Simulation summary

* Al self-diffusion along the coincidence interface of Al(111) with N-terminated TiN(111), matched at 13:12 surface cells, rotated by 16.1°, TiN strained by -1.7% and -1.7%: PBEsol (remark: the same calculation in r2SCAN missed its lab check; an idealized interface; the clean interface may be only metastable) migration barrier of the Al vacancy (along [-101]) 0.30 eV, migration barrier of the Al vacancy (along [1-21]) 0.30 eV, migration barrier of the Al self-interstitial (along [-101]) 0.10 eV, migration barrier of the Al self-interstitial (along [1-21]) 0.10 eV